ZnIn2SnN4 in I-42m, tetragonal; DFT (LDA); bulk modulus: 144 GPa
Sr2MnO4 in I4/mmm, -1.2% biaxial strain in the (100) plane; SevenNet-l3i5 (machine-learned potential) (remark: not the ground state; without LO-TO splitting); top zone-centre optical mode: 489 cm⁻¹
Heusler MnCo2Si, (001) plane strained biaxially by +1%; DFT-PBEsol; theoretical Eg: 0.00 eV; vs experiment: unstrained MnCo2Si (full-Heusler, Fm-3m): band gap 0 eV (metallic, no gap)
CaAgCuSi2 in I-4m2, tetragonal, at 3 gigapascals; r2SCAN+SOC; mean density of states in a window of roughly ±0.2 eV centred on EF: 0.262 states/eV per atom
Li2ScGaS4 in I-4, tetragonal; DFT-PBEsol; bulk modulus: 42 GPa
ordered ZnS0.5Se0.25Te0.25 in R3m, rhombohedral; LDA+U; average volume per atom: 21.0 Å^3/atom
chalcopyrite CdSnP2 in I-42d; LAK (remark: doubtful: it includes the strain energy of another functional's geometry); ΔEf: -0.21 eV per atom; vs experiment: formation enthalpy -89.8 kJ/mol
GaAl2N2P in I-4m2, tetragonal; DFT-PBEsol; bulk modulus: 142 GPa